Relaxed structures from a DFT study of the Ga vacancy at the P core of the Lomer edge dislocation in GaP (F-43m)

They can include metastable forms and reference structures, such as a clean host or a free molecule. Learned potentials proposed many of the starting structures, and made any amorphous part.

The defect in the dipole's cell (Ga279P280, charge -3), relaxed in r2SCAN:
559
Lattice="19.1433 -19.3605 -1.9294 19.1434 19.3605 1.9258 0 0 15.4207" pbc="T T T"
P 29.35 -4.623 -0.161
Ga 19.182 -17.296 -0.001
P 17.386 -15.852 0.004
P 21.197 -15.913 -0.001
Ga 19.669 -11.765 -0.001
Ga 23.507 -11.795 -0.003
Ga 15.911 -11.678 -0.001
Ga 12.146 -11.521 -0.002
P 25.496 -10.451 -0.004
P 21.601 -10.382 -0.003
P 10.207 -10.264 -0.001
P 14.076 -10.269 -0.001
P 17.821 -10.34 -0.001
Ga 8.294 -6.421 -0.001
Ga 12.12 -6.42 -0.001
Ga 15.873 -6.314 -0.001
Ga 19.6 -6.219 -0.002
Ga 23.483 -6.189 -0.006
Ga 27.482 -6.079 0.009
Ga 31.219 -6.079 0.009
P 10.207 -5.166 -0.001
P 6.46 -5.029 -0.001
P 13.954 -5.029 -0.001
P 17.654 -4.842 -0.002
P 21.468 -4.827 -0.005
P 25.372 -4.768 -0.02
P 33.329 -4.768 -0.02
Ga 8.997 -1.193 -0.001
Ga 11.417 -1.193 -0.001
Ga 5.334 -0.787 0
Ga 15.079 -0.787 -0.001
Ga 1.484 -0.708 0
Ga 18.93 -0.708 -0.002
Ga 22.812 -0.663 -0.008
Ga 35.889 -0.662 -0.01
Ga 29.35 -3.348 1.808
P 18.792 -18.643 1.925
Ga 17.595 -14.502 1.93
Ga 21.407 -14.547 1.926
P 23.413 -13.198 1.925
P 19.553 -13.132 1.928
P 15.835 -13.001 1.927
Ga 10.207 -8.973 1.927
Ga 14.069 -8.975 1.926
Ga 17.828 -8.999 1.926
Ga 21.612 -8.989 1.924
Ga 25.5 -9.02 1.929
Ga 29.351 -9.021 1.929
P 8.273 -7.711 1.927
P 12.141 -7.711 1.927
P 15.946 -7.63 1.927
P 19.691 -7.592 1.926
P 23.537 -7.609 1.921
P 27.411 -7.574 1.92
Ga 10.207 -3.885 1.926
Ga 6.576 -3.718 1.927
Ga 13.838 -3.718 1.926
Ga 17.464 -3.482 1.925
Ga 21.29 -3.449 1.92
Ga 25.239 -3.376 1.901
Ga 33.462 -3.376 1.9
P 8.451 -2.433 1.927
P 11.963 -2.433 1.927
P 4.922 -2.128 1.926
P 15.492 -2.128 1.925
P 19.278 -2.062 1.924
P 23.139 -2.03 1.919
P 35.562 -2.03 1.917
P 27.144 -1.931 1.891
P 31.557 -1.931 1.89
Ga 7.867 1.837 1.927
Ga 12.546 1.838 1.927
Ga 3.897 2.019 1.928
Ga 16.517 2.019 1.926
Ga 20.376 2.065 1.926
Ga 24.147 2.127 1.927
Ga 34.555 2.128 1.926
Ga 27.702 2.546 1.904
Ga 31 2.546 1.905
P 10.207 2.99 1.927
P 5.999 3.335 1.927
P 14.415 3.335 1.927
P 18.36 3.447 1.927
P 22.172 3.508 1.932
P 25.759 3.759 1.925
P 32.943 3.759 1.925
P 29.351 4.102 1.923
Ga 8.276 7.431 1.928
Ga 12.138 7.431 1.927
Ga 16.05 7.565 1.926
Ga 19.89 7.595 1.927
Ga 23.647 7.682 1.925
Ga 27.412 7.84 1.924
P 10.207 8.889 1.925
P 14.061 8.91 1.924
P 17.957 8.977 1.926
P 21.736 9.021 1.926
P 25.481 9.091 1.926
Ga 23.684 13.047 1.925
Ga 19.957 13.141 1.926
Ga 16.075 13.171 1.923
P 18.089 14.534 1.923
P 21.903 14.518 1.925
Ga 23.467 -6.205 3.849
Ga 27.395 -6.135 3.843
Ga 31.307 -6.135 3.843
P 25.363 -4.771 3.845
P 33.338 -4.771 3.844
P 29.351 -4.66 3.842
Ga 22.837 -0.674 3.847
Ga 35.865 -0.674 3.845
Ga 26.79 -0.611 3.825
Ga 31.912 -0.611 3.824
P 24.653 0.789 3.849
P 34.049 0.79 3.847
P 28.229 1.278 3.847
P 30.473 1.278 3.847
Ga 29.351 5.344 3.85
P 12.146 11.787 3.849
Ga 18.268 15.912 3.848
Ga 19.172 -17.301 3.853
P 17.369 -15.865 3.853
P 21.189 -15.917 3.852
Ga 19.668 -11.764 3.853
Ga 23.501 -11.803 3.854
Ga 15.909 -11.677 3.854
Ga 12.145 -11.52 3.854
P 25.492 -10.461 3.855
P 21.6 -10.383 3.852
P 10.207 -10.262 3.855
P 14.075 -10.268 3.854
P 17.821 -10.34 3.854
Ga 8.294 -6.42 3.855
Ga 12.12 -6.419 3.854
Ga 15.875 -6.313 3.854
Ga 19.601 -6.219 3.852
P 10.207 -5.165 3.854
P 6.459 -5.028 3.855
P 13.955 -5.028 3.854
P 17.657 -4.841 3.853
P 21.472 -4.826 3.851
Ga 8.997 -1.192 3.854
Ga 11.418 -1.192 3.854
Ga 5.326 -0.789 3.854
Ga 15.087 -0.788 3.853
Ga 1.469 -0.712 3.853
Ga 18.945 -0.712 3.852
P 7.43 0.515 3.854
P 12.983 0.516 3.853
P 3.525 0.669 3.854
P 16.889 0.669 3.853
P 20.765 0.717 3.852
Ga 10.207 4.46 3.855
Ga 6.16 4.721 3.855
Ga 14.255 4.721 3.854
Ga 18.151 4.813 3.854
Ga 21.963 4.858 3.858
Ga 25.661 5.077 3.851
Ga 33.04 5.078 3.85
P 8.25 5.973 3.854
P 12.164 5.973 3.853
P 16.145 6.163 3.853
P 20.005 6.228 3.856
P 23.723 6.359 3.854
P 27.42 6.56 3.853
P 31.281 6.561 3.853
Ga 14.058 10.34 3.858
Ga 17.945 10.371 3.853
Ga 21.729 10.362 3.853
Ga 25.488 10.385 3.853
P 23.611 11.73 3.853
P 16.021 11.751 3.85
P 19.866 11.768 3.853
Ga 22.093 15.878 3.852
P 20.279 17.299 3.851
P 18.792 -18.643 5.782
Ga 21.404 -14.55 5.779
Ga 17.594 -14.502 5.776
P 23.409 -13.203 5.779
P 19.552 -13.133 5.778
P 15.834 -13.001 5.781
Ga 10.207 -8.973 5.782
Ga 14.069 -8.975 5.782
Ga 17.829 -8.998 5.781
Ga 21.61 -8.992 5.78
Ga 25.494 -9.024 5.78
Ga 29.351 -9.033 5.78
P 8.273 -7.71 5.782
P 12.141 -7.71 5.782
P 15.947 -7.63 5.781
P 19.692 -7.591 5.781
P 23.536 -7.61 5.78
P 27.418 -7.567 5.78
Ga 10.207 -3.885 5.782
Ga 6.575 -3.718 5.782
Ga 13.839 -3.718 5.782
Ga 17.468 -3.482 5.781
Ga 21.295 -3.452 5.781
Ga 25.238 -3.384 5.78
Ga 33.464 -3.384 5.78
Ga 29.351 -3.258 5.78
P 8.451 -2.432 5.782
P 11.963 -2.433 5.782
P 4.919 -2.129 5.782
P 15.495 -2.128 5.781
P 19.284 -2.063 5.781
P 23.148 -2.032 5.781
P 35.553 -2.032 5.779
P 27.155 -1.933 5.78
P 31.547 -1.932 5.78
Ga 7.864 1.835 5.782
Ga 12.55 1.835 5.781
Ga 3.89 2.016 5.782
Ga 16.524 2.016 5.781
Ga 20.386 2.06 5.78
Ga 24.172 2.107 5.781
Ga 34.529 2.108 5.779
Ga 27.701 2.55 5.78
Ga 31 2.549 5.78
P 10.207 2.986 5.781
P 5.995 3.332 5.781
P 14.419 3.331 5.781
P 18.369 3.443 5.78
P 22.189 3.495 5.781
P 25.76 3.76 5.78
P 32.941 3.76 5.78
P 29.351 4.103 5.78
Ga 8.273 7.421 5.783
Ga 12.141 7.421 5.783
Ga 16.057 7.558 5.783
Ga 19.89 7.596 5.781
Ga 23.649 7.683 5.781
Ga 27.413 7.84 5.781
P 10.207 8.879 5.782
P 14.066 8.899 5.783
P 17.957 8.977 5.781
P 21.737 9.021 5.781
P 25.482 9.092 5.781
Ga 23.683 13.048 5.78
Ga 19.956 13.141 5.78
Ga 16.091 13.156 5.778
P 18.085 14.535 5.779
P 21.9 14.519 5.78
Ga 19.181 -17.296 7.708
P 17.385 -15.852 7.703
P 21.196 -15.914 7.708
Ga 19.667 -11.767 7.707
Ga 23.501 -11.803 7.705
Ga 15.91 -11.678 7.709
Ga 12.146 -11.521 7.71
P 25.492 -10.462 7.705
P 21.599 -10.384 7.708
P 10.207 -10.264 7.709
P 14.076 -10.269 7.708
P 17.821 -10.34 7.708
Ga 8.294 -6.42 7.71
Ga 12.12 -6.42 7.709
Ga 15.875 -6.313 7.709
Ga 19.601 -6.219 7.709
Ga 23.467 -6.205 7.712
Ga 27.395 -6.135 7.717
Ga 31.307 -6.135 7.717
P 10.207 -5.165 7.709
P 6.459 -5.028 7.71
P 13.955 -5.028 7.709
P 17.657 -4.842 7.709
P 21.472 -4.826 7.71
P 25.363 -4.771 7.715
P 33.339 -4.771 7.715
P 29.351 -4.66 7.718
Ga 8.997 -1.192 7.709
Ga 11.418 -1.192 7.71
Ga 5.326 -0.789 7.71
Ga 15.087 -0.789 7.709
Ga 1.469 -0.712 7.711
Ga 18.945 -0.712 7.71
Ga 22.837 -0.674 7.714
Ga 35.865 -0.674 7.713
Ga 26.79 -0.611 7.736
Ga 31.912 -0.611 7.735
P 7.43 0.515 7.71
P 12.983 0.515 7.709
P 3.525 0.669 7.71
P 16.889 0.669 7.709
P 20.766 0.717 7.709
P 24.653 0.789 7.713
P 34.048 0.79 7.711
P 28.229 1.278 7.713
P 30.473 1.278 7.713
Ga 10.207 4.455 7.709
Ga 6.158 4.717 7.709
Ga 14.257 4.717 7.708
Ga 18.154 4.81 7.708
Ga 21.964 4.857 7.704
Ga 25.662 5.077 7.71
Ga 33.04 5.077 7.709
Ga 29.351 5.344 7.71
P 8.249 5.968 7.709
P 12.165 5.968 7.709
P 16.148 6.157 7.708
P 20.006 6.227 7.706
P 23.724 6.359 7.707
P 27.42 6.56 7.707
P 31.281 6.56 7.707
Ga 14.064 10.337 7.709
Ga 17.947 10.367 7.709
Ga 21.729 10.362 7.708
Ga 25.488 10.385 7.708
P 23.611 11.731 7.708
P 12.14 11.793 7.709
P 16.021 11.75 7.709
P 19.865 11.769 7.708
Ga 18.263 15.909 7.709
Ga 22.089 15.878 7.708
P 20.273 17.297 7.708
P 18.813 -18.637 9.636
Ga 17.598 -14.5 9.635
Ga 21.409 -14.546 9.636
P 23.414 -13.197 9.636
P 19.555 -13.131 9.635
P 15.836 -13.001 9.636
Ga 10.207 -8.974 9.637
Ga 14.069 -8.976 9.636
Ga 17.829 -8.999 9.636
Ga 21.612 -8.99 9.636
Ga 25.499 -9.021 9.631
Ga 29.351 -9.021 9.631
P 8.273 -7.712 9.637
P 12.141 -7.711 9.636
P 15.946 -7.631 9.636
P 19.691 -7.592 9.636
P 23.537 -7.61 9.639
P 27.411 -7.575 9.639
Ga 10.207 -3.885 9.637
Ga 6.576 -3.718 9.637
Ga 13.838 -3.719 9.637
Ga 17.465 -3.482 9.637
Ga 21.29 -3.449 9.642
P 8.451 -2.432 9.637
P 11.963 -2.433 9.637
P 4.922 -2.128 9.638
P 15.492 -2.128 9.637
P 19.278 -2.062 9.638
P 23.139 -2.03 9.642
P 35.562 -2.03 9.641
Ga 7.866 1.836 9.637
Ga 12.547 1.836 9.636
Ga 3.896 2.018 9.637
Ga 16.518 2.018 9.636
Ga 20.377 2.064 9.636
Ga 24.147 2.127 9.634
Ga 34.554 2.128 9.633
P 10.207 2.987 9.637
P 5.998 3.333 9.637
P 14.416 3.333 9.637
P 18.362 3.446 9.636
P 22.173 3.508 9.63
P 25.759 3.758 9.635
P 32.943 3.759 9.635
P 29.351 4.101 9.637
Ga 8.273 7.42 9.635
Ga 12.141 7.42 9.635
Ga 16.057 7.557 9.634
Ga 19.891 7.594 9.635
Ga 23.648 7.682 9.636
Ga 27.412 7.839 9.636
P 10.207 8.879 9.636
P 14.066 8.899 9.634
P 17.958 8.975 9.636
P 21.737 9.02 9.635
P 25.482 9.091 9.635
Ga 23.683 13.048 9.636
Ga 19.957 13.141 9.637
Ga 16.091 13.155 9.64
P 18.085 14.535 9.638
P 21.9 14.519 9.636
Ga 25.239 -3.376 9.66
Ga 33.463 -3.376 9.659
P 27.144 -1.932 9.669
P 31.558 -1.931 9.669
Ga 27.702 2.545 9.656
Ga 31 2.545 9.655
Ga 29.35 -3.348 9.751
Ga 19.186 -17.293 11.564
P 17.388 -15.851 11.564
P 21.201 -15.911 11.564
Ga 19.669 -11.765 11.564
Ga 23.508 -11.795 11.564
Ga 15.911 -11.678 11.564
Ga 12.146 -11.521 11.564
P 25.497 -10.451 11.565
P 21.601 -10.382 11.564
P 10.207 -10.264 11.564
P 14.076 -10.269 11.564
P 17.822 -10.34 11.564
Ga 8.294 -6.421 11.564
Ga 12.12 -6.421 11.564
Ga 15.873 -6.314 11.564
Ga 19.6 -6.219 11.563
Ga 23.483 -6.19 11.566
Ga 27.482 -6.08 11.551
Ga 31.219 -6.08 11.55
P 10.207 -5.167 11.564
P 6.46 -5.029 11.565
P 13.954 -5.029 11.564
P 17.654 -4.842 11.564
P 21.468 -4.827 11.566
P 25.372 -4.768 11.58
P 33.329 -4.768 11.58
Ga 8.998 -1.193 11.564
Ga 11.417 -1.193 11.565
Ga 5.334 -0.788 11.565
Ga 15.079 -0.787 11.564
Ga 1.484 -0.708 11.566
Ga 18.93 -0.708 11.564
Ga 22.812 -0.663 11.57
Ga 35.889 -0.663 11.568
Ga 26.706 -0.603 11.627
Ga 31.996 -0.602 11.626
P 7.435 0.517 11.565
P 12.979 0.517 11.565
P 3.536 0.672 11.565
P 16.878 0.672 11.564
P 20.745 0.724 11.563
P 24.608 0.82 11.554
P 34.094 0.821 11.552
P 28.224 1.254 11.567
P 30.478 1.255 11.567
Ga 10.207 4.46 11.564
Ga 6.161 4.721 11.564
Ga 14.253 4.721 11.564
Ga 18.149 4.814 11.564
Ga 21.96 4.859 11.562
Ga 25.659 5.075 11.565
Ga 33.042 5.075 11.564
Ga 29.351 5.344 11.565
P 8.251 5.974 11.565
P 12.163 5.974 11.565
P 16.143 6.163 11.565
P 20.003 6.229 11.563
P 23.722 6.359 11.563
P 27.419 6.559 11.563
P 31.283 6.559 11.562
Ga 14.058 10.339 11.56
Ga 17.945 10.369 11.565
Ga 21.729 10.361 11.563
Ga 25.488 10.384 11.563
P 23.611 11.73 11.563
P 12.147 11.786 11.569
P 16.021 11.75 11.568
P 19.866 11.768 11.564
Ga 18.268 15.912 11.57
Ga 22.093 15.878 11.565
P 20.279 17.299 11.565
P 29.35 -4.623 11.72
P 18.813 -18.636 13.492
Ga 17.598 -14.5 13.493
Ga 21.41 -14.545 13.492
P 23.415 -13.196 13.491
P 19.555 -13.131 13.492
P 15.836 -13.001 13.492
Ga 10.207 -8.974 13.492
Ga 14.069 -8.976 13.492
Ga 17.83 -8.999 13.492
Ga 21.617 -8.987 13.491
Ga 25.516 -8.999 13.491
Ga 29.351 -9.002 13.49
P 8.273 -7.712 13.492
P 12.141 -7.711 13.492
P 15.947 -7.631 13.492
P 19.692 -7.592 13.491
P 23.54 -7.607 13.491
P 27.424 -7.548 13.49
Ga 10.207 -3.886 13.492
Ga 6.581 -3.72 13.492
Ga 13.833 -3.72 13.492
Ga 17.45 -3.482 13.491
Ga 21.258 -3.444 13.491
Ga 25.214 -3.31 13.491
Ga 33.487 -3.31 13.49
P 8.454 -2.433 13.492
P 11.96 -2.433 13.492
P 4.931 -2.127 13.493
P 15.482 -2.127 13.492
P 19.255 -2.059 13.491
P 23.087 -2.026 13.491
P 35.614 -2.026 13.49
P 27.075 -1.913 13.491
P 31.627 -1.912 13.49
Ga 7.869 1.838 13.492
Ga 12.545 1.838 13.492
Ga 3.9 2.02 13.493
Ga 16.515 2.02 13.492
Ga 20.372 2.067 13.491
Ga 24.145 2.127 13.491
Ga 34.557 2.128 13.49
Ga 27.705 2.542 13.49
Ga 30.997 2.542 13.491
P 10.207 2.99 13.493
P 6.002 3.336 13.493
P 14.412 3.335 13.492
P 18.357 3.449 13.492
P 22.17 3.509 13.491
P 25.76 3.756 13.491
P 32.942 3.756 13.49
P 29.351 4.101 13.49
Ga 8.276 7.431 13.492
Ga 12.138 7.431 13.491
Ga 16.05 7.565 13.492
Ga 19.889 7.595 13.492
Ga 23.646 7.682 13.491
Ga 27.412 7.839 13.491
P 10.207 8.889 13.493
P 14.061 8.91 13.494
P 17.956 8.977 13.493
P 21.736 9.021 13.491
P 25.481 9.091 13.491
Ga 23.684 13.046 13.49
Ga 19.957 13.141 13.491
Ga 16.075 13.171 13.495
P 18.089 14.534 13.495
P 21.903 14.518 13.492
Ga 26.705 -0.603 15.355
Ga 31.996 -0.602 15.354
P 7.435 0.518 15.42
P 12.978 0.518 15.42
P 3.536 0.673 15.421
P 16.878 0.673 15.419
P 20.745 0.724 15.42
P 24.608 0.821 15.429
P 34.094 0.822 15.427
P 28.225 1.254 15.414
P 30.478 1.255 15.414
Ga 10.207 4.463 15.42
Ga 6.163 4.723 15.42
Ga 14.252 4.723 15.42
Ga 18.148 4.816 15.42
Ga 21.96 4.86 15.42
Ga 25.659 5.075 15.416
Ga 33.043 5.076 15.416
Ga 29.351 5.344 15.416
P 8.252 5.977 15.42
P 12.163 5.977 15.42
P 16.142 6.165 15.42
P 20.003 6.229 15.42
P 23.722 6.359 15.418
P 27.419 6.559 15.418
P 31.283 6.559 15.418
Ga 14.041 10.361 15.419
Ga 17.941 10.373 15.42
Ga 21.728 10.362 15.419
Ga 25.488 10.384 15.418
P 23.611 11.73 15.418
P 12.134 11.813 15.42
P 16.018 11.754 15.42
P 19.865 11.769 15.419
Ga 18.3 15.916 15.419
Ga 22.107 15.878 15.419
P 20.303 17.302 15.419
